According to DFT-PBEsol, IrNiGe₂ in Pmc2₁ has an elastic Debye temperature of 350.0 K. According to DFT-PBEsol, VRuNi₂ in P4/mmm has an elastic Debye temperature of 539.9 K.